Calculated properties

- a-InZnO (In:Zn = 1:2), O atom (bonded to 2 In and 2 Zn; 3.60 Å from the defect) at interstitial H (charge +1; as a hydroxyl; nearest metals Zn at 2.5 Å, Zn at 2.6 Å, Zn at 2.6 Å, Zn at 2.7 Å and Zn at 2.9 Å): r2SCAN (remark: not checked against measurements; a learned potential made the glass; without the cell's charged background, about 0.2 eV higher per unit of positive charge; with the core hole its sign may differ) O 1s XPS binding energy shift (initial-state approximation) referenced to the mean of all O sites in the defect-free film 0.33 eV, ΔE$_{B}$(O 1s, initial state) with respect to the same site in the defect-free cell 0.11 eV
- a-InGaO (In:Ga = 1:2), O atom (neighbours Ga at 1.85 Å (which has 4 O), Ga at 1.89 Å (4 O), In at 2.45 Å (5 O)), melt-quench model no. 8, without defects, 1 eV smearing, energy calibration from the experimental ZnO peak position: r²SCAN with a full core hole (remark: not checked against measurements; a learned potential made the glass) absolute height of the 1st of 3 peaks in the oxygen K-edge absorption spectrum 1.22 Mb, cross section at the 2nd of 3 maxima in the O K-edge NEXAFS 1.01 Mb, σ$_{peak}$ (O K-edge XAS, peak 3 of 3) 0.41 Mb
- the reaction Ti(CH3)Cp2* → Ti(CH3)(Cp)* + (Cp)* on Si-terminated C49-TiSi2(021) (axes a < c < b): harmonic transition-state theory on optB88-vdW//rev-vdW-DF2 (remark: the same calculation in rev-vdW-DF2 missed its lab check on barriers; DFT didn't follow the whole path) log10(k$_{1}$/s⁻¹), forward step, T = 200 °C 2.3, log10(k$_{1}$/s⁻¹), forward step, T = 300 °C 4.0, log10(k$_{1}$/s⁻¹), forward step, T = 400 °C 5.2, log10 of the reverse rate constant in s⁻¹ at 300 °C, per site at unit coverages -0.9
- BeO with 33.3% cation-site Zn doping in the layered-hexagonal (h-BN-type) phase, layers held planar, 0 GPa, Be$_{32}$Zn$_{16}$O$_{48}$ quasirandom supercell, single configuration: PBEsol (remark: not checked against measurements) cell parameter a 2.908 Å, c-axis length 4.917 Å